Computed values

revTPSS gives Nb1 Ru2 Ti1 [P4/mmm] (strained +3.6% in shear between [110] and [001]) a density of states N(E) averaged over approximately E$_{F}$ ± 0.2 eV of 0.773 states/eV per atom and an avg. Fermi velocity v$_{F}$ of 3.289 10⁵ m/s.
PW91 predicts that Au1 O2 V1 [R$\bar{3}$m] (remark: doubtful: it relaxed to a cell whose proportions differ from the given one's by over 8%) has a density of states N(E) averaged over approximately E$_{F}$ ± 0.2 eV of 0.416 states/eV per atom, an avg. Fermi velocity v$_{F}$ of 3.105 10⁵ m/s, a degree of spin polarisation around E$_{F}$ of 80.91 % and a maximum spin magnetic moment on a single atom of 1.038 μ_B.